Calculated properties

formula, case, theory, remark, mean electrostatic potential at the upper layer's atoms minus the lower's [mV]
stack of two α-In2Se3-type In2S3 quintuple layers in the AcBbA BcCaB configuration with their tetrahedrally coordinated sides toward the van der Waals gap, "at +4% biaxial strain, sites lettered from the bottom, anions in capitals", rev-vdW-DF2 with spin-orbit coupling, not checked against measurements, 57.2
a bilayer of GaSe-type In2SeTe (Se-In-In-Te from the bottom) on GaSe-type In2SeTe (Te-In-In-Se from the bottom) in AbbA BccB stacking, "sites lettered from the bottom, anions in capitals", rev-vdW-DF2 with spin-orbit coupling, not checked against measurements, 18.0
bilayer of HfSSe (S-Hf-Se from the bottom) on HfSSe (Se-Hf-S from the bottom) in AcB CaB stacking, "sites lettered from the bottom, anions in capitals", HSE06 on r2SCAN+rVV10 geometries, not checked against measurements, -2.2